Simulation summary

zinc-blende Si0.5Ge0.5 by GFN1-xTB (tight binding) -> longitudinal speed of sound in a polycrystal 5.964 km/s, transverse speed of sound in a polycrystal 3.291 km/s, elastic Debye temperature 383.2 K